## wurtzite AlN, substitutional bismuth on the aluminum site
r²SCAN results
shortest Bi–N bond length, q = -1: 2.25 Å
off-center distance of the Bi dopant, charge state -1: 0.27 Å
shortest Bi–N bond length, q = -2: 2.27 Å
off-center distance of the Bi dopant, charge state -2: 0.40 Å